First-principles data

Formula	Space group	System	Functional	Remark	Result
gas-phase dissociation BMe(NEtMe)⁺ → BMe + NEtMe⁺ (rearranged)	-	-	ωB97M-V//ωB97X-D3(BJ)	not checked against measurements	dissociation energy D_0 3.79 eV
a-In-Ga-Zn-O (In:Ga:Zn = 10:1:1) containing an Cl_i defect	-	mean over sites, Fermi level at the conduction band minimum, against ½Cl2	r2SCAN	a learned potential made the glass; not checked against measurements	energy of formation for charge state -1 -0.67 eV
F⁻-induced Si–O bond scission in Si(OSiH₃)(CH₃)₂–OSiH₃ (low-k SiCOH cluster model) in aqueous solution	-	3 further explicit waters, etchant at 1 mol/L, direct path with no adduct	PBE0-D3(BJ)/SMD//B3LYP-D4	this method missed its lab check; the change with temperature is unreliable; a lower path may exist	log10 of the Eyring rate constant per bond (s⁻¹) at 80 °C and 1 M etchant -7.2
the gas-phase dissociative ionization e⁻ + Mo(NMe2) → Mo + NMe2⁺ + 2 e⁻	-	-	ωB97M-V//ωB97X-D3(BJ)	not checked against measurements; a ground state's spin is unsure; the ion is taken intact, though it has a lower isomer	thermodynamic threshold energy at 0 K 11.00 eV
SrCo2Al9	P6/mmm	r2SCAN structure	r²SCAN + Boltzmann transport with a constant mean free path	this method missed its lab check	initial slope dρ_H/dB of the ordinary Hall resistivity for B ∥ a at 295 K (negative if electron-like) 12.8 ×10⁻¹⁰ m³/C; ordinary part of the weak-field Hall coefficient at 295 K for H//c (R_H < 0 if electron-like) 6.59 ×10⁻¹⁰ m³/C; directional mean of the ordinary Hall coefficient for ω_cτ ≪ 1 at 295 K (R_H < 0 for electrons) 10.7 ×10⁻¹⁰ m³/C
lithium- and gallium-codoped wurtzite ZnO, with 25% and 25% of cation sites occupied, respectively	-	stress-free, one quasi-random Zn24Li12Ga12O48 cell	r2SCAN	not checked against measurements	k_t^2 9.4 %
surface reaction MoH(ads) → Mo(ads) + H(ads) on Si-terminated t-MoSi₂(112), t = tetragonal	-	-	harmonic transition-state theory on r²SCAN+rVV10//rev-vdW-DF2	the same calculation in rev-vdW-DF2 missed its lab check on barriers; the barrier may be too low, as DFT didn't follow the whole path	log10(k_1/s⁻¹), forward step, T = 200 °C 5.0; log10(k_1/s⁻¹), forward step, T = 300 °C 6.4; log10(k_1/s⁻¹), forward step, T = 400 °C 7.5; log10 k_b (s⁻¹ per site, unit coverages) at 300 °C 6.0
clean W(110) single-crystal surface	-	ordered monolayer of the carboxylic acid C19H38O2 (R-COOH → RCOO* + ½ H2, R = octadecyl)	optB88-vdW on rev-vdW-DF2 geometries	not checked against measurements; a small difference, which magnifies errors; at one density or more, a carboxylate has bent over, and binds through its carbon too	energy change per molecule added on taking the packing density from 3.54 to 4.04 per nm² (negative if energy is released) -3.3 eV